Calculated properties

We ran r2SCAN+rVV10 on Pd<sub>5</sub>InSe<sub>2</sub> (space group I4/mmm) and found that its formation energy is -0.42 eV per atom.
We ran r2SCAN+rVV10 on Tm<sub>6</sub>Cu<sub>2</sub>Al (space group Immm) and found that its formation energy is -0.26 eV per atom.
When α-manganese orthogermanate is calculated with r²SCAN, the formation energy is -1.90 eV per atom.
When Gd<sub>10</sub>S<sub>19</sub> (space group P4<sub>2</sub>/n) is calculated with r²SCAN, the formation energy is -2.05 eV per atom.